H-terminated Ge(110) (one H per surface Ge atom), etch step (*Ge)(*GeH)2GeH + NH3(g) → (*Ge)(*GeH)GeH(NH2) + *GeH2 (NH3 breaking the Ge-Ge chain bond), 1.36 nm² surface cell / transition-state theory on RPBE//r²SCAN+rVV10 (remark: r2SCAN+rVV10 missed its lab check on barriers) / log base 10 of the number of barrier crossings per second per open site from the gas at 25 °C and 1 Torr: -35.0 / log base 10 of the number of barrier crossings per second per open site from the gas at 250 °C and 1 Torr: -19.0 / log base 10 of the number of barrier crossings per second per open site from the gas at 600 °C and 1 Torr: -10.3
H-terminated Si(001)-(2×1) under −1.5% in-plane strain, reaction Ge2H6(g) + H* → GeH3* + GeH4(g) (exchange with a surface group; the molecule's Ge atom gives one of its own H atoms to the leaving group, and takes the surface's) at a surface Si atom, 2.29 nm² surface cell / transition-state theory on ωB97M-V//r²SCAN+rVV10 with a CCSD(T) cluster correction (remark: not checked against measurements) / decadic logarithm of the rate per available site in 1/s, from the gas phase over the barrier, at 1 Torr and 400 °C: -8.8 / decadic logarithm of the rate per available site in 1/s, from the gas phase over the barrier, at 1 Torr and 600 °C: -6.1 / decadic logarithm of the rate per available site in 1/s, from the gas phase over the barrier, at 1 Torr and 800 °C: -4.3 / decadic logarithm of the rate per available site in 1/s, from the gas phase over the barrier, at 1 Torr and 1000 °C: -3.1 / log10 of the rate constant in s⁻¹ from the adsorbed state at 400 °C: -0.7 / log10 of the rate constant in s⁻¹ from the adsorbed state at 600 °C: 2.5
α-cristobalite SiO$_{2}$(101) surface with 4.9 single silanols/nm², etch step (*O)2(*S)SiF + H2O(g) → (*O)2SiF(OH) + *SH (H2O breaking the Si-S back bond; S in place of one of the site's O neighbours), 1.63 nm² surface cell / transition-state theory on RPBE//r²SCAN+rVV10 (remark: r2SCAN+rVV10 missed its lab check on barriers) / log base 10 of the number of barrier crossings per second per open site from the gas at 25 °C and 1 Torr: -25.2 / log base 10 of the number of barrier crossings per second per open site from the gas at 250 °C and 1 Torr: -13.6 / log base 10 of the number of barrier crossings per second per open site from the gas at 600 °C and 1 Torr: -7.3 / log10 of the rate constant in s⁻¹ for reaction from the adsorbed state at 25 °C: -18.5 / log10 of the rate constant in s⁻¹ for reaction from the adsorbed state at 250 °C: -5.3
fluorinated (-111)-oriented slab of monoclinic HfO$_{2}$ with 18.3 × 10¹⁴ fluorine atoms per cm², ligand transfer F* + SiCl4 → Cl* + SiFCl3, which hands Cl to a top Hf atom (originally bonded to 5 F and 3 O; already with 1 Cl in place of as many F), 1.31 nm² surface cell / transition-state theory on r²SCAN+rVV10 (remark: this method missed its lab check on barriers; a higher saddle may lie on the way; the products lie above the transition state; the starting surface has a lower form; the surface is metastable, as it has a lower form) / log10 of the rate in s⁻¹ at which a free site reacts over the barrier with the gas at 1 Torr, 150 °C: -9.9 / log10 of the rate in s⁻¹ at which a free site reacts over the barrier with the gas at 1 Torr, 250 °C: -8.0 / log10 of the rate in s⁻¹ at which a free site reacts over the barrier with the gas at 1 Torr, 350 °C: -6.6 / log10 of the rate constant (s⁻¹) from the adsorbed state at 150 °C: -3.8 / log10 of the rate constant (s⁻¹) from the adsorbed state at 250 °C: -1.0 / log10 of the rate constant (s⁻¹) from the adsorbed state at 350 °C: 0.9
Si0.5Ge0.5(100)-(2×1), with one H on each dimer atom, etch step (*Ge)GeF3 + HF(g) → *GeH + GeF4(g) (HF breaking the last Ge-Ge back bond; once the site has reacted with 2 HF), 1.22 nm² cell / transition-state theory on r²SCAN+rVV10 (remark: this method missed its lab check on barriers; a lower path may exist; one random arrangement of the alloy) / log10 of the rate in s⁻¹ at which a free site reacts over the barrier with the gas at 1 Torr, 25 °C: -23.4 / log10 of the rate in s⁻¹ at which a free site reacts over the barrier with the gas at 1 Torr, 250 °C: -12.3 / log10 of the rate in s⁻¹ at which a free site reacts over the barrier with the gas at 1 Torr, 600 °C: -6.2 / log10 of the rate constant (s⁻¹) from the adsorbed state at 25 °C: -20.5 / log10 of the rate constant (s⁻¹) from the adsorbed state at 250 °C: -6.5 / log10 of the rate constant (s⁻¹) from the adsorbed state at 600 °C: 0.9
unpassivated, adsorbate-free Ge(001) surface, 2×1, reaction AsH3(g) → AsH2* + H* (dissociative adsorption; AsH2 goes to the Ga atom and H to the Ge atom) at the two atoms of one dimer (bare Ge and bare Ga), 2.56 nm² surface cell / transition-state theory on rev-vdW-DF2//r²SCAN+rVV10 (remark: r2SCAN+rVV10 missed its lab check on barriers; a higher saddle may lie on the way) / decadic logarithm of the rate per available site in 1/s, from the gas phase over the barrier, at 1 Torr and 300 °C: 1.6 / decadic logarithm of the rate per available site in 1/s, from the gas phase over the barrier, at 1 Torr and 400 °C: 1.8 / decadic logarithm of the rate per available site in 1/s, from the gas phase over the barrier, at 1 Torr and 500 °C: 2.0
NH$_{2}$/NH-terminated β-Si$_{3}$N$_{4}$(0001) (6.0 NH$_{2}$ nm⁻², 6.0 NH nm⁻²), reaction N-Ta(NMe2)4* + NH3 → N-Ta(NH2)(NMe2)3* + HNMe2 (co-reactant's ligand exchange; following N-H* + Ta(NMe2)5 → N-Ta(NMe2)4* + HNMe2; the grafted Ta is bonded to one NH of the surface), 1.50 nm² surface cell / transition-state theory on rev-vdW-DF2//r²SCAN+rVV10 (remark: r2SCAN+rVV10 missed its lab check on barriers) / decadic logarithm of the rate per available site in 1/s, from the gas phase over the barrier, at 1 Torr and 100 °C: -6.5 / decadic logarithm of the rate per available site in 1/s, from the gas phase over the barrier, at 1 Torr and 200 °C: -4.8 / decadic logarithm of the rate per available site in 1/s, from the gas phase over the barrier, at 1 Torr and 300 °C: -3.6 / decadic logarithm of the rate per available site in 1/s, from the gas phase over the barrier, at 1 Torr and 400 °C: -2.8 / log10 of the rate constant in s⁻¹ from the adsorbed state at 100 °C: 0.0 / log10 of the rate constant in s⁻¹ from the adsorbed state at 200 °C: 2.3
fluorinated monoclinic ZrO2(-111), with 18.0 F per nm², ligand transfer F* + Hhfac → hfac* + HF, which hands hfac to a top Zr atom (originally bonded to 5 F and 3 O), 1.33 nm² cell / transition-state theory on HSE06-D3(BJ)//r²SCAN+rVV10 (remark: r2SCAN+rVV10 missed its lab check on barriers; a lower path may exist; the starting site has a lower form; the surface is metastable, as it has a lower form) / log10 of the rate in s⁻¹ at which a free site reacts over the barrier with the gas at 1 Torr, 150 °C: -6.9 / log10 of the rate in s⁻¹ at which a free site reacts over the barrier with the gas at 1 Torr, 250 °C: -5.7 / log10 of the rate in s⁻¹ at which a free site reacts over the barrier with the gas at 1 Torr, 350 °C: -4.8 / log10 of the rate constant (s⁻¹) from the adsorbed state at 150 °C: -1.0 / log10 of the rate constant (s⁻¹) from the adsorbed state at 250 °C: 1.6 / log10 of the rate constant (s⁻¹) from the adsorbed state at 350 °C: 3.4